Computed values

V5MoN6 [P-62m] by r²SCAN => room-temperature resistivity 11.2 uOhm cm
hexagonal Sr$_2$PtCuSb$_2$ [P$\bar{6}$m2, #187] by r²SCAN => room-temperature resistivity 32.3 uOhm cm
rock-salt ZrN [Fm-3m] by PBEsol => room-temperature resistivity 10.9 uOhm cm [experiment: resistivity 21 μΩ cm (fcc)]
tetragonal NdB$_2$C$_2$ [P4/mbm, #127] by r²SCAN => room-temperature resistivity 16.1 uOhm cm